DFT results

- CC(C)CHCHCC adsorbed on Ru(10-15): rev-vdW-DF2 Bader charge on the adsorbate (net) -1.84 e, work function shift on adsorption at 1 adsorbate per 1.35 nm² -0.22 eV, top harmonic vibrational frequency of the adsorbed species 3020 cm-1
- aqueous conversion of [Ga(C4H4O4)(H2O)5]⁺ (octahedral, singlet, ligand bound by 1 carboxyl O) to [Ga(C4H5O4)(OH)(H2O)4]⁺ (octahedral, singlet, ligand bound by 1 carboxyl O, protonated at carboxyl O), balanced by liquid water; ligand, in any protonation state: succinate: PBE0-D3(BJ)/SMD//B3LYP-D4 with no outer waters (remark: not checked against measurements) standard Gibbs energy change at 25 °C -7.0 kJ/mol
- the reaction AlH(Me-amd)* → AlH* + Me-amd* on Al/Co-terminated CoAl(110), Me-amd: N,N'-dimethylacetamidinate: optB88-vdW//rev-vdW-DF2 (remark: this method puts whole depositions too far uphill) energy of reaction with all species adsorbed separately 0.79 eV
- single Mo adatom on Ta(110) with 0.25 ML Ru substituted into the top layer: r²SCAN+rVV10 (remark: a lower site may have been missed; the added element's arrangement is assumed) nearest-neighbor Ru distance at the lowest-energy site 2.38 Å, adatom height at the lowest-energy site, relative to the outermost atom of the clean surface 1.31 Å, Bader charge at the preferred adsorption site -0.38 e, magnitude of the Hirshfeld atomic spin population N↑ − N↓ of the adatom at the minimum-energy site 0.00 Bohr magnetons
- Fe in place of Ti paired with a vacancy of O at the 180° domain wall on (100) in tetragonal PbTiO3, with a and b clamped to SrTiO3, charge +1, defect at (0.5, 0.5, 0.5) and (0.5, 0, 0.5) of the non-polar parent's cell, one defect per 65 Å² of wall, wall moving held flat: HSE06 on r²SCAN+rVV10 geometries (remark: not checked against measurements; may not be converged with the cell's length) activation energy for motion of an equal area of pristine domain wall 0.402 eV
- Hf–Ir pair (neutral atoms, isolated), zero of energy at infinitely separated atoms, lowest electronic state obtained: scalar-relativistic r²SCAN (remark: not checked against measurements) interatomic potential energy U(r) at r = 0.45 Å 7333.1 eV, interatomic potential energy U(r) at r = 0.5 Å 5154.0 eV, interatomic potential energy U(r) at r = 0.6 Å 2602.8 eV, interatomic potential energy U(r) at r = 0.7 Å 1405.5 eV, interatomic potential energy U(r) at r = 0.8 Å 793.3 eV, interatomic potential energy U(r) at r = 0.9 Å 458.9 eV
- YPd2Si (No. 62), structure relaxed with r2SCAN, axes chosen so that a > b > c: LAK + Boltzmann transport with a constant mean free path (remark: the same calculation in r2SCAN missed its lab check; so anisotropic that a polycrystal's value can lie far from the mean) apparent charge-carrier density from the modulus of the mean Hall constant at 295 K 3.31 ×10²² cm⁻³, Hall mobility at 295 K divided by the mean free path in nm 0.657 cm²/(V s)
- NiSi (No. 62), phosphorus trapped by the nickel vacancy, P coordination: 5 Ni + 3 Si, one Si atom shifted from Si site to Ni site: r²SCAN (remark: rough, from a coarse k-mesh) trace of the relaxation volume tensor 5.8 Å^3
- the gas-phase reaction MgF2 → MgF + F: CCSD(T)//PBE0-D3(BJ) (remark: not checked against measurements) DH_298 (bond dissociation enthalpy) 580.3 kJ/mol
- GeH4 over hydroxylated h-La2O3(0001) (hexagonal, 10.0 OH per nm²), intact molecule, surface coverage 0.83 nm^-2: ωB97M-V//r²SCAN+rVV10 (remark: not checked against measurements; one of several forms of this termination; the surface is metastable, as it has a lower form) adsorption energy E_ads (negative = exothermic) -0.35 eV
- the gas-phase reaction P(nPr)3 → PH(nPr)2 + propene: r²SCAN-D4//PBE0-D3(BJ) (remark: not checked against measurements) single-step enthalpy barrier at 298 K 269.9 kJ/mol
- amorphous InGaZnO4 with a low mass density of 5.53 g cm⁻³, O atom (bonded to 3 In and 1 Zn at 2.07 to 2.32 Å), quenched sample no. 1, free of defects: HSE06 on r²SCAN geometries (remark: such values missed their lab check; a learned potential made the glass) nuclear quadrupole coupling constant C_Q of ¹⁷O 3.13 MHz
- MgCp2 adsorbed on amorphous HfO2 with 6.7 OH per nm², coverage 0.84 per nm², intact: r²SCAN+rVV10 (remark: partly dissociated, with a bond stretched by over 18%; one small patch, and a learned potential made the glass) surface distortion energy 0.80 eV, deformation energy of the adsorbate 1.74 eV, adsorbate-surface interaction energy E_int at the adsorbed geometry -4.18 eV, nonlocal correlation contribution to the adsorption energy (dispersion) -0.57 eV
- TaCl5 on the TiN(111) surface with a full monolayer of O substituting for the next N layer, intact molecule, surface coverage 1.08 nm^-2: r²SCAN+rVV10 (remark: an idealized termination) surface distortion energy 0.01 eV, deformation energy of the adsorbate 0.11 eV, adsorbate-surface interaction energy E_int at the adsorbed geometry -0.63 eV, nonlocal correlation contribution to the adsorption energy (dispersion) -0.48 eV, change in vibrational zero-point energy (ZPE) due to adsorption 0.01 eV, top harmonic vibrational wavenumber of the adsorbate 427 cm-1
- SiGe (F-43m) with B on 3.12% of the Si sites (7.3×10²⁰ cm⁻³), ordered alloy, periodic array of neutral dopants, at the undoped r2SCAN lattice, no spin-orbit coupling: TASK on r²SCAN geometries (remark: the same calculation in HSE06 missed its lab check) calculated bandgap shift of the undoped host with the same number of holes and a uniform compensating background 0.018 eV, optical effective mass of the undoped host with the same number of holes in a jellium background 0.294 mₑ, unscreened plasma frequency ħω_p (undoped host, same hole density, compensating jellium) 1.85 eV
- gas-phase reaction Al(C2H5)2(dmap) → Al(CH3N(CH3)CHCH(CH3)O)(C2H5) + C2H6, dmap: 1-dimethylamino-2-propoxide: RPBE//PBE0-D3(BJ) (remark: the same calculation in ωB97M-V missed its lab check on main-group barriers) single-step activation enthalpy at 298 K 223.2 kJ/mol